## Pb₂ZrTiO₆ (PZT 50/50) (space group R3m, rhombohedral), cerium on the zirconium site
DD-RSH-CAM results
remark: this charge state isn't settled
distance from the Ce atom to its nearest neighbour, O (charge +4): 2.08 Å
displacement of the Ce atom from the lattice site (charge +4): 0.24 Å
distance from the Ce atom to its nearest neighbour, O (charge 0): 2.11 Å
displacement of the Ce atom from the lattice site (charge 0): 0.12 Å
distance from the Ce atom to its nearest neighbour, O (charge -1): 2.22 Å
displacement of the Ce atom from the lattice site (charge -1): 0.05 Å